Simulation summary

formula, space group, system, theory, remark, electron affinity [eV]
SnPtSe4, -, "atomically thin sheet, biaxial strain ε_∥ = -2%", LDA, -, 4.8
(11-20) rhombohedral ordered CdS0.5Te0.5 surface, No. 160, slab thickness = 6.7 Å, PBE, -, 4.0
InSb3Se4S2, -, sheet, PBE, doubtful, 4.6
1T-hafnium diselenide, No. 164, "atomically thin sheet, 2-layer", LDA, -, 5.3
SbVC2, R3m, "sheet, 1 layer", PBE+D3(BJ), doubtful, 5.3
Li2CuO2, Immm, "(010) surface, 3.7 Å film", PBE, -, 2.8
rhombohedral BiSbTe3, No. 160, "atomically thin sheet, 1 monolayer", r2SCAN+D4, doubtful, 4.2
(0 1 0) orthorhombic Ga3P2As surface, No. 44, slab thickness = 17.8 Å, PBE, -, 4.1
As4SO2Se3, -, atomically thin sheet, PBE, doubtful, 4.5
orthorhombic LISe (LiInSe2), No. 33, "(0 1 0) facet, slab thickness = 8.6 Å", PBE, -, 4.2
(1 1 0) tetragonal Y2ScInN4 surface, No. 99, slab thickness = 4.7 Å, PBEsol, -, 2.5
(1 1 0) orthorhombic Ti2N2O surface, No. 36, slab thickness = 5.1 Å, PBEsol, -, 2.6